Computed values

We ran PBEsol on ordered AlP0.5As0.5 [Pmn2_1, No. 31] (remark: doubtful) and found that its CBM effective mass is 0.31 mₑ.
We ran PBEsol on the (110) surface of Ru2FePb [Fm-3m] (8.8 Å film) and found that its E_surf is 1.61 J/m2.